ordered Sc₀.₅In₀.₂₅Al₀.₂₅N (P3m1, no. 156) by PBEsol → mean electron effective mass 0.25 m_e
PoGa₂Se₄ (I4/m, no. 87) by LDA → elastic Debye temperature 209.4 K
ordered Rb₀.₅K₀.₅CdP (P3̄m1, no. 164) by BEEF-vdW → lowest optical phonon at the zone centre (negative if imaginary) 46.78 cm⁻¹
Lu2AlGaN4 (C2/m) by LDA → hole mass (harmonic mean over directions) 0.447 m_e
YSc₃In₂N₆ (P3m1, no. 156), (101̄0) plane strained biaxially by +1.5% by HISS → computed smallest direct gap 2.499 eV, energy relative to the unstrained cell 7.481 meV/atom, mean in-plane stress, positive in tension 6.439 GPa
YGaO2Se (P4mm) by r2SCAN → computed smallest direct gap 1.594 eV
Hf₂WAl₃ (R3̄m, no. 166), ε_[0001] = +3%, uniaxial by LDA (VWN) → computed band gap 0.00 eV
ordered Sc₀.₅Al₀.₅N (P3m1, no. 156), (0001) plane strained biaxially by -2.4% by r2SCAN → volume 12.1 Å³/atom
LaPdAgGa2 (I-4m2) by SevenNet-l3i5 (machine-learned potential) → elastic constant C44 25.40 GPa, Poisson's ratio (Hill average) 0.398, longitudinal speed of sound in a polycrystal 3.651 km/s, transverse speed of sound in a polycrystal 1.505 km/s, elastic Debye temperature 184.6 K
zinc-blende Si₀.₅Ge₀.₅, at 4.5 gigapascals by r2SCAN → lattice constant a 5.456 Å, density 4.119 g/cm³, mean distance to the nearest neighbour 2.363 Å, shortest distance from Ge to its first shell of neighbours 2.363 Å, longest distance from Ge to its first shell of neighbours 2.363 Å, change in volume -4.660 %
YInS₂ (R3̄m, no. 166) by LDA → formation energy -1.52 eV/atom
ordered In₀.₅Ga₀.₂₅Al₀.₂₅Sb (I4̄2m, no. 121) by LDA → volume 31.1 Å³/atom